[DFT-r2SCAN] cubic IrRh3 (No. 221): density of states within about 0.2 eV of the Fermi level = 1.230 states/eV per atom, mean Fermi velocity = 4.962 10⁵ m/s, shear modulus (Hill average) = 182.3 GPa, Young's modulus (Hill average) = 456.7 GPa, elastic constant C11 = 495.3 GPa, elastic constant C12 = 213.9 GPa
[DFT-PBEsol] Nb4GaC2 (R-3m), +2% uniaxial strain along [11-20], other dimensions held: density of states within about 0.2 eV of the Fermi level = 0.413 states/eV per atom, energy relative to the unstrained cell = 6.439 meV/atom, uniaxial stress, positive in tension = 7.116 GPa
[DFT-r2SCAN] Cr3CP (Cmcm), spins alternating (100) planes: volume = 11.5 Å³/atom
[SevenNet-l3i5 (machine-learned potential)] hexagonal dizirconium silicide (No. 194): energy of formation = -0.62 eV/atom; vs experiment: Zr2Si (I4/mcm): formation enthalpy = -210 kJ/mol, or -0.724 eV/atom (298 K)